| formula | space group | system | functional | result |
|---|---|---|---|---|
| CdSe₂Sn | Cmc2₁ | - | r²SCAN | r2SCAN-calculated ε_inf 7.63 |
| YSc2O4 | Cmcm | - | r²SCAN | average volume per atom 11.9 Å^3/atom |
| O₁₂SnV₄ | P1̄ | - | HSE06 | calculated VBM–CBM gap 3.65 eV |
| BiORh | P4/nmm | - | r2SCAN+rVV10 | average volume per atom 16.4 Å^3/atom |
| LiMgN₂Y | P3m1 | - | r²SCAN | magnetization M 0.00 μB per atom |
| PbSb2Te4 | R-3m | - | r2SCAN+rVV10 | formation energy from the elements -0.23 eV atom⁻¹ |
| GeO₈Rh₄(100) | F4̄3m | - | r²SCAN | surface energy γ 0.77 J/m2 |
| GaPRu₂ | P2₁ | - | r2SCAN+rVV10 | average volume per atom 13.6 Å^3/atom |
| O₈PbSr₇ | Fm3̄m | - | r2SCAN+rVV10 | average volume per atom 17.0 Å^3/atom |
| AsNiZn(210) | P4̄2m | spin-paired calculation | r²SCAN | surface energy γ 0.79 J/m2 |
| HfO₆Sr₂Zr | P2₁/c | - | r²SCAN | average volume per atom 13.8 Å^3/atom |
| O₄₈Sn₁₆TcZr₇ | P3̄1m | - | r²SCAN | ρ_calc 6.47 g/cm^3; formation energy ΔEcp relative to the most competing phases 108 meV per atom; atomization energy per atom 5.56 eV atom⁻¹ |
| KTi3Mo10S26 | Pm | - | r²SCAN | modulus of rigidity 16 GPa; elastic modulus (E) 39 GPa |
| CsPt₂Te₃ | Pmmn | - | r2SCAN+rVV10 | ρ_calc 8.03 g/cm^3; formation energy ΔEcp relative to the most competing phases 146 meV per atom; atomization energy per atom 3.96 eV atom⁻¹; DOS(EF) 0.46 per eV per atom |
| Ti30WMo6N39 | P-31m | - | r2SCAN, for its lowest face | surface energy 1.90 J/m2; electron work function 4.74 eV |
| La12PtBi6Se5 | C2/m | - | r2SCAN+rVV10 | modulus of rigidity 30 GPa; elastic modulus (E) 77 GPa |